Calculations on CuAu-I ordered InGaAs2 [P-4m2] with r2SCAN with spin-orbit coupling yield a linear spin-splitting coefficient at the conduction band minimum (r2SCAN) of 0.07 eV Å, a Rashba-like share of the spin pattern at the bottom of the conduction band (r2SCAN meta-GGA) of 0.00 %, a uniaxial spin fraction at the CB edge (r2SCAN) of 50 %, a r²SCAN-calculated overall uniaxial share of spin polarisation at the conduction band edge of 50 % and a ΔE_valley (VBM, r2SCAN) of 0.000 meV.